{"compound": "Ga2Al3B3N8", "space_group": "P-6m2, No. 187", "method": "HSEsol", "strong-absorption edge at α = 10 × 10⁴ cm⁻¹ [eV]": 4.318, "reflectance at 589 nm [%]": 11.49, "n(589 nm)": 2.026, "k at 589 nm": 0.000, "n(193 nm)": 2.466, "k at 193 nm": 0.708}
{"compound": "BaSbS2F", "space_group": "P21/c, No. 14", "method": "HSE06+D3(BJ)", "theoretical bandgap [eV]": 2.61}
{"compound": "Ca2CdPSb", "space_group": "Cmc21", "system": "+1% uniaxial strain along [100]", "method": "PBEsol", "remark": "doubtful", "conduction-band effective mass [m_0]": 0.17}
{"compound": "AuIF6", "space_group": "R-3, No. 148", "method": "PBEsol", "remark": "doubtful", "average nearest-neighbor distance [angstrom]": 2.062, "a-axis length [angstrom]": 6.200, "lattice parameter c [angstrom]": 15.19}
{"compound": "Ni5InP", "space_group": "P4/mmm", "method": "r²SCAN", "bulk modulus B [GPa]": 189}
{"compound": "BeHgZn3S5", "space_group": "Imm2, No. 44", "method": "DD-r2SCANH", "theoretical direct band gap [eV]": 2.851}
{"compound": "Nb3Cu", "space_group": "P4/nmm", "method": "PET-OMat-S (machine-learned potential)", "remark": "without LO-TO splitting", "highest Γ-point phonon frequency [cm^-1]": 225}
{"compound": "HfPtS3Te", "space_group": "P3m1, No. 156", "method": "r2SCAN+rVV10", "conduction-band effective mass [m_0]": 0.64}